With DFT (r2SCAN), we obtain for Ge₅Nb₃ (space group C2) a theoretical band gap of 0.00 eV.

With DFT (r2SCAN), we obtain for the (10-14) surface of Mg₃MoO₆ (space group R3) (remark: may be polar) a surface energy of 1.18 J/m2.

With DFT (r2SCAN), we obtain for ScTa3 (space group C2/m) an energy of formation of 0.04 eV/atom.

Calculations on Al₂Ga₂La (space group I4/mmm) with DFT (r2SCAN) yield a density of 5.44 g/cm³, an energy above competing phases of -17 meV/atom, a cohesive energy of 3.91 eV/atom and a states at Fermi level of 0.45 per eV per atom.

With DFT (r2SCAN), we obtain for the (100) surface of Cr₄CuS₈Sc (space group F-43m) a surface energy of 0.58 J/m2.

Calculations on the (012) surface of Co₃Pd₂V (space group Pmmm) with DFT (r2SCAN) (remark: perhaps lowered by a distortion) yield a surface energy of 1.92 J/m2.

Calculations on zinc-blende CdSe (space group F-43m) (reaction: release_Se) with the RPA on a reaction (on r2SCAN's orbitals) yield an energy to give off solid Se by the RPA of 1.45 eV per Se atom.

With DFT (r2SCAN), we obtain for CuGa₂N₄V (space group P222₁) a net moment of 0.00 μB/atom.

With DFT (r2SCAN), we obtain for Se₄SnSrZn (space group Pnnm) an energy of formation of -1.10 eV/atom.

Calculations on LaW4N5 (space group P4/mmm) with DFT (r2SCAN) yield a net moment of 0.00 μB/atom.

With r2SCAN+U+rVV10, we obtain for CuFeGaO₅Rh (space group P3m1) (remark: the magnetic order is undecided) a largest atomic moment of 3.71 μB, a magnetisation of 0.20 T and a lead of parallel spins over the best other order of -313.6 meV per magnetic atom.

With DFT (r2SCAN), we obtain for B₂CoMn₄Si (space group Amm2) a density of 6.60 g/cm³, an energy above competing phases of 120 meV/atom, a cohesive energy of 4.64 eV/atom and a states at Fermi level of 0.45 per eV per atom.